DFT results

r2SCANh gives MgGeZnSe3 [P3m1] a mean atomic volume of 20 Å³ per atom. PBEsol gives pyrite-type PbO2 [Pa-3] a Hill-averaged shear modulus GH of 59.63 GPa, a VRH-averaged elastic modulus E of 158.1 GPa, a stiffness matrix element C11 of 216.4 GPa, a stiffness matrix element C12 of 118.2 GPa, a stiffness matrix element C44 of 67.92 GPa and a ν_VRH of 0.326. PBEsol gives Y₂Co₅P₂ [P4/mmm] ((001) plane strained biaxially by +3%, remaining dimensions unchanged) a mean nearest-neighbor separation of 2.378 Å, a minimum first-shell distance around P of 2.154 Å and a largest P–ligand distance in the first coordination shell of 2.154 Å. Stillinger-Weber (force field) gives Cd₃Zn₂STe₄ [Cm] (under an applied pressure of 1 GPa) a mean atomic volume of 29 Å³ per atom. MACE-MPA-0 (machine-learned potential) predicts that RuNi₂Al₃ [P3̄m1] (remark: without LO-TO splitting) has a top zone-centre optical mode of 343 cm⁻¹. r2SCAN gives Ba₂NiGe₂O₇ [P4̄2₁m] a ΔHf of -2.2 eV/atom. PBEsol predicts that MoCo4Al5 [P4/mmm] (-2.4% biaxial strain in the (001) plane) (remark: doubtful) has an elastic strain energy of 5.127 meV per atom. AM05 gives ZrNbCN [Pmma] ((001) biaxial strain, ε = +1%) a calculated energy gap of 0.0 eV. LAK predicts that Sr₄RhAg₃ [R3̄m] (same cell size and shape as Ca₄RhAg₃) has a calculated energy gap of 0.0 eV. HSE06 gives Sc₄IrAu₂Zn [R3̄m] an electronic DOS in a window of about ±0.2 eV centered on the Fermi energy of 0.501 states/eV per atom. PBEsol gives WMoRuCo₅ [P1] a mean atomic volume of 12 Å³ per atom. r2SCAN+rVV10 gives GeSn₂Zn₃O₆ [P4mm] (under an applied pressure of 1 GPa) (remark: doubtful) a hole effective mass (harmonic mean over directions) of 0.911 m₀.